Computed values

## Sr3Fe2O4Cl2 (space group I4/mmm)
r2SCAN results
formation energy: -2.38 eV per atom

## VSn3S7Se (space group P3m1)
rVV10 results
formation energy: -0.53 eV per atom